IrRh$_{2}$Co$_{4}$ [C2/m]
functional: MACE-MPA-0 (machine-learned potential)
bulk elastic modulus: 234 GPa

MnCuGa [P-6m2]
functional: PET-OMat-S (machine-learned potential)
bulk elastic modulus: 101 GPa

Y4ZnAl [P4/mmm]
functional: PET-OMat-S (machine-learned potential)
bulk elastic modulus: 49 GPa

Ti$_{6}$N [P-31m]
functional: PET-OMat-S (machine-learned potential)
bulk elastic modulus: 124 GPa

Y$_{3}$Ag$_{2}$Ga [C2/m]
functional: PET-OMAD-S (machine-learned potential)
bulk elastic modulus: 69 GPa

Al5P4Sb [Imm2]
functional: DFT-PBEsol
bulk elastic modulus: 78 GPa

SrMgPt2Sn [I-4m2]
functional: DFT-PBEsol
bulk elastic modulus: 91 GPa

Rh$_{3}$CuGa$_{4}$ [I4/mmm]
functional: DFT-PBEsol
bulk elastic modulus: 178 GPa

Ti$_{4}$C$_{3}$O [Pm-3m]
functional: MACE-MPA-0 (machine-learned potential)
bulk elastic modulus: 292 GPa

Mg3CdB8 [P6/mmm]
functional: SevenNet-0 (machine-learned potential)
bulk elastic modulus: 154 GPa

FeCo$_{4}$Pt [P6/mmm]
functional: MACE-MPA-0 (machine-learned potential)
bulk elastic modulus: 209 GPa

Cu21SiGe2 [Immm]
functional: DFT-PBEsol
bulk elastic modulus: 163 GPa

W$_{2}$Mo$_{2}$Co [Cm]
functional: EAM (force field)
bulk elastic modulus: 240 GPa

AgSn$_{4}$Se$_{5}$ [I4/m]
functional: PET-OMAD-S (machine-learned potential)
bulk elastic modulus: 54 GPa

La$_{2}$Ni$_{4}$Sb$_{2}$CN [C2/m]
functional: DFT (r2SCAN)
bulk elastic modulus: 115 GPa

Y$_{3}$CuZn$_{2}$ [P4/mmm]
functional: PET-OMAD-S (machine-learned potential)
bulk elastic modulus: 63 GPa

WRu$_{6}$Al$_{5}$ [Cmmm]
functional: MACE-MPA-0 (machine-learned potential)
bulk elastic modulus: 238 GPa

InAlPAs [P2221]
functional: hybrid DFT (HSE06)
bulk elastic modulus: 73 GPa

TiMn$_{2}$Sb [Fm-3m]
functional: DFT-PBEsol
bulk elastic modulus: 208 GPa

Ta3NbSn8 [P422]
functional: DFT (r2SCAN)
bulk elastic modulus: 108 GPa

Li$_{2}$Mg$_{2}$BiAs [P-4m2]
functional: PET-OMAD-S (machine-learned potential)
bulk elastic modulus: 38 GPa

TaNb$_{2}$Si$_{5}$Ge [P1]
functional: DFT (r2SCAN)
bulk elastic modulus: 183 GPa

Zr$_{3}$RhCo$_{2}$Ga$_{3}$ [P-62m]
functional: PET-OMat-S (machine-learned potential)
bulk elastic modulus: 143 GPa

Ta$_{2}$NbWC$_{2}$ [P3m1]
functional: DFT-PBEsol
bulk elastic modulus: 277 GPa

V$_{4}$Ni$_{2}$P$_{3}$ [Amm2]
functional: DFT (r2SCAN)
bulk elastic modulus: 226 GPa

MgIn$_{2}$S$_{2}$Te$_{2}$ [C2]
functional: DFT-PBEsol
bulk elastic modulus: 28 GPa

Pt2PdCu3 [P4/mmm]
functional: EAM (force field)
bulk elastic modulus: 172 GPa

BaCa$_{2}$Sn [Cmcm]
functional: PET-OMat-S (machine-learned potential)
bulk elastic modulus: 21 GPa

Co$_{3}$NiMn$_{4}$ [Im-3m]
functional: PET-OMat-S (machine-learned potential)
bulk elastic modulus: 163 GPa

Na$_{2}$CaBr$_{4}$ [C2/m]
functional: DFT-PBEsol
bulk elastic modulus: 17 GPa

CsLiCdSe$_{2}$ [I-4m2]
functional: PET-OMAD-S (machine-learned potential)
bulk elastic modulus: 24 GPa

Sr$_{4}$AsPClBr [P2/m]
functional: hybrid DFT (HSE06)
bulk elastic modulus: 31 GPa